First-principles data

Formula; Symmetry; Case; Functional; Remark; Result
ordered Hf₀.₂₅Ti₀.₇₅O₂; Cm; neutral vacancy on the oxygen sublattice (VO) (site 1 of 8), 36-atom cell; HSE06; -; computed E_gap (HOMO-LUMO) 0.408 eV
Sr₂HgO₂Br₂; C2/m; neutral vacancy on the mercury sublattice (VHg), 28-atom cell; PBEsol; -; computed E_gap (HOMO-LUMO) 0.362 eV
ordered Cd₀.₆₂₅Hg₀.₃₇₅S; P3m1; -; LDA; -; computed E_gap (HOMO-LUMO) 0.051 eV
Ga6AsSb5; R3; Al substituting for Ga (site 4 of 4), 1 in 12; vdW-DF2; -; computed E_gap (HOMO-LUMO) 0.000 eV
Li₁₇CoO₁₈; R3m; far pair; r2SCAN; -; computed E_gap (HOMO-LUMO) 0.389 eV
M-YTaO4; C2/c; Mo substituting for Ta, 12.5% Mo; HISS; -; "computed E_gap (HOMO-LUMO) 3.221 eV; total magnetization of the cell 1 Bohr magnetons; maximum atom-resolved spin moment 0.566 Bohr magnetons"
CaRhF6; R-3; La substituting for Ca, 1 in 4; M08-HX; -; "computed E_gap (HOMO-LUMO) 2.849 eV; total magnetization of the cell 3 Bohr magnetons; maximum atom-resolved spin moment 0.863 Bohr magnetons"
ordered PtS₀.₇₅SeTe₀.₂₅; Cm; neutral vacancy on the selenium sublattice (VSe) (site 1 of 4), 24-atom cell; HSE06; -; computed E_gap (HOMO-LUMO) 0.000 eV
Bi₁₀Se₃; R-3m; -; rVV10; -; computed E_gap (HOMO-LUMO) 0.000 eV
BaPb₂C₂O₆F₂; R-3m; lead-site indium (InPb), 1 in 8; DD-r2SCANH; -; "computed E_gap (HOMO-LUMO) 3.110 eV; total magnetization of the cell 1 Bohr magnetons"
InAl4N5; Imm2; neutral In vacancy, 50-atom cell; DD-r2SCANH; -; "computed E_gap (HOMO-LUMO) 2.144 eV; total magnetization of the cell 3 Bohr magnetons; maximum atom-resolved spin moment 0.666 Bohr magnetons"
In₃N₂As; P3m1; -; HISS; -; computed E_gap (HOMO-LUMO) 0.000 eV
NdTlMo2O8; P4/nnc; V substituting for Mo, 1 in 4; HSE06; -; "computed E_gap (HOMO-LUMO) 0.000 eV; total magnetization of the cell 5 Bohr magnetons; maximum atom-resolved spin moment 2.709 Bohr magnetons"
PdSnS; P2₁3; -; optB88-vdW; -; computed E_gap (HOMO-LUMO) 0.087 eV
stannite Cu₂HgSiTe₄; -; copper-site palladium (PdCu), 12.5% Pd; TPSS; -; computed E_gap (HOMO-LUMO) 0.000 eV
In₃Ga₄Sb₇; P1; neutral vacancy on the antimony sublattice (VSb) (site 3 of 7), 28-atom cell; PBEsol; -; computed E_gap (HOMO-LUMO) 0.000 eV
W9Tl2Si16; P1; close pair; HSE06; -; computed E_gap (HOMO-LUMO) 0.000 eV
ScIn₄GaN₆; Cm; neutral vacancy on the indium sublattice (VIn) (site 1 of 4), 36-atom cell; PBEsol; -; computed E_gap (HOMO-LUMO) 0.137 eV
TaNb2P3; Cm; neutral Nb vacancy (site 4 of 4), 48-atom cell; HSE06; -; computed E_gap (HOMO-LUMO) 0.000 eV
ordered Ga₁.₂₅Al₀.₇₅NP; R3m; -; r2SCAN; -; computed E_gap (HOMO-LUMO) 0.000 eV
Pb4SnSe5; R-3m; Sb substituting for Sn, 1 in 4; LDA; -; computed E_gap (HOMO-LUMO) 0.000 eV
HfSTe; P2₁/m; sulfur-site nitrogen (NS), 1 in 8; r2SCAN+D3(BJ); -; computed E_gap (HOMO-LUMO) 0.000 eV
B-V2O5; C2/c; Rh substituting for V, 12.5% Rh; HSE06; -; "computed E_gap (HOMO-LUMO) 1.190 eV; total magnetization of the cell 2 Bohr magnetons; maximum atom-resolved spin moment 0.909 Bohr magnetons"
BaAuSbTe₃; P2₁/m; -; PBEsol+D3; -; computed E_gap (HOMO-LUMO) 0.170 eV
CaGa4O7; C2/c; Mo substituting for Ga (site 2 of 2), 1 in 16; LC-ωPBE; -; "computed E_gap (HOMO-LUMO) 6.614 eV; total magnetization of the cell 1 Bohr magnetons"
Sn₂GeSSe₅; P3m1; -; SCAN+rVV10; -; computed E_gap (HOMO-LUMO) 0.184 eV
Ni₆V₆O₁₉Cl₂; P1; far pair; PBEsol; -; computed E_gap (HOMO-LUMO) 0.137 eV
Ga5As2Sb3; Cm; neutral As vacancy (site 1 of 2), 30-atom cell; PBEsol+D3; -; computed E_gap (HOMO-LUMO) 0.000 eV
Sc₂CdSe₄; I4₁/amd; scandium-site hafnium (HfSc), 1 in 8; HSE06; doubtful: a missing or small moment may come from starting with too little spin, or none; computed E_gap (HOMO-LUMO) 0.000 eV
MgPbSSe; P-6m2; neutral lead-on-selenium antisite defect (PbSe), 32-atom cell; mTASK; -; computed E_gap (HOMO-LUMO) 0.044 eV
WCl3Br; C2/m; I substituting for Br, 1 in 6; HSE06+D3(BJ); -; computed E_gap (HOMO-LUMO) 1.075 eV
RbFeSe2; C2/c; neutral Fe vacancy, 32-atom cell; r2SCAN0; -; "computed E_gap (HOMO-LUMO) 0.850 eV; total magnetization of the cell 4 Bohr magnetons; maximum atom-resolved spin moment 3.837 Bohr magnetons"